First-principles data

When the etch step (*N)3SiF + F2(g) → (*N)2SiF2 + *NF (F2 breaking the Si-N back bond) on amorphous Si3N4 with 4.3 F and 4.3 NH per nm² (at the Si that starts bonded to F at 1.58, N at 1.73, N at 1.77 and N at 1.80 Å, whose 1.80 Å bond breaks, 1.16 nm² cell) is calculated with r²SCAN+rVV10 (remark: one patch of a glass that a learned potential made; one site of one small amorphous model; the surface is metastable, as it has a lower form), the E_HOMO − E_vac of the slab before reaction is -6.24 eV and the slab LUMO energy vs. vacuum before the reaction step is -2.20 eV.
We ran r²SCAN+rVV10 on a full inhibitor layer of (dimethylamino)trimethylsilane (bound by SiMe3(NMe2) + H* → SiC3H9* + C2H7N) on Si0.5Ge0.5(100)-(2×1), with one H on each dimer atom (1.22 nm² cell, 2.4 molecules per nm²) (remark: this layer may not form) and found that its HOMO level of the slab relative to vacuum is -4.31 eV and its slab CBM position on the absolute (vacuum) energy scale is -2.64 eV.
We ran r²SCAN+rVV10 on the reaction O-ZrCl3* + H → O-ZrCl2* + HCl (ligand's removal by a hydrogen atom; following O-H* + ZrCl4 → O-ZrCl3* + HCl; the grafted Zr is bonded to one O and one OH of the surface) on α-cristobalite SiO2(101) with 4.9 single silanols per nm² (1.63 nm² cell) and found that its E_HOMO − E_vac of the slab before the reaction step is -8.28 eV, its energy of the slab's lowest unoccupied state relative to the vacuum level before reaction is -3.47 eV and its outward dipole change Δμ per cell (TS − initial surface) is 0.00 e Å.
When H adsorbed on clean Si(100)-p(2×2) with tilted dimers, 8.5 atoms/nm² (1.18 nm² surface cell) is calculated with HSE06//r²SCAN+rVV10 (remark: a rebuilt layer, which a real surface needn't reach; r2SCAN+rVV10 missed its lab check on level shifts), the slab VBM vs. vacuum is -5.48 eV and the vacuum-aligned CBM energy of the slab is -3.57 eV.
We ran r²SCAN+rVV10 on monolayer MoS2, after replacing 5.7 S per nm² by Cl (1.40 nm² cell) (remark: a rebuilt layer, which a real surface needn't reach) and found that its slab VBM vs. vacuum is -5.35 eV and its vacuum-aligned CBM energy of the slab is -5.05 eV.
We ran r²SCAN+rVV10 on the etch step (*N)2(*NCl)GaCl → the surface without it + GaCl(g) (GaCl leaving; once the site has reacted with 1 Cl2) on bare GaN(10-10) slab (0.99 nm² surface cell) and found that its E_HOMO − E_vac of the slab before reaction is -6.38 eV, its slab LUMO energy vs. vacuum before the reaction step is -4.42 eV, its vacuum-aligned highest occupied level of the product slab, free of gaseous products is -5.96 eV and its vacuum-referenced energy of the slab's lowest unoccupied state after reaction and desorption of any volatile product is -5.54 eV.
We ran r²SCAN+rVV10 on an inhibitor layer of phenylphosphonic acid (bound by PhPO3H2 + OH* → PC6H5O3* + H* + H2O) on amorphous HfO₂ with 6.7 OH/nm² (inhibitor coverage 0.8 nm⁻² (molecules), 1.19 nm² cell) (remark: one patch of a glass that a learned potential made; the first product reacted further) and found that its HOMO level of the slab relative to vacuum is -6.35 eV and its slab CBM position on the absolute (vacuum) energy scale is -1.93 eV.
When the etch step CH2F2(g) → CH2 (on 1 N) + 2 F (each on 1 Al) (CH2F2 breaking its C-F bond) on bare AlN(10-10) slab (0.93 nm² surface cell) is calculated with r²SCAN+rVV10, the E_HOMO − E_vac of the slab before reaction is -5.85 eV, the slab LUMO energy vs. vacuum before the reaction step is -2.73 eV and the dipole change Δμ per cell along the outward surface normal (TS minus starting surface) is 0.18 e Å.